First-principles data

At the ωB97X-D3(BJ) level, the precursor complex for gas-phase protolysis, NiCl₂ + CH₃CH(CH₃)OH → Ni(CH₃CH(CH₃)O)Cl + HCl (total spin 1) shows a Ni-Cl distance (bond that the reaction breaks) of 2.14 Å, a Ni-Cl Mayer bond order (bond that the reaction breaks) of 0.96, a H-O distance (bond that the reaction breaks) of 0.97 Å, a H-O Mayer bond order (bond that the reaction breaks) of 0.94, a Ni-O distance (bond that the reaction forms) of 2.01 Å and a Ni-O Mayer bond order (bond that the reaction forms) of 0.37.